Computed values

Q: What does DFT-PBEsol give for Mn2SrAs2 in P-3m1, no. 164 (alternating spin-up and spin-down (11-20) planes)?
A: The volume is 21 Å³/atom.

Task: estimate the DFT-PBEsol result for TiNiSi2 in P4/mmm (+3% biaxial strain in the (001) plane, other dimensions held).
Answer: computed band gap 0.0 eV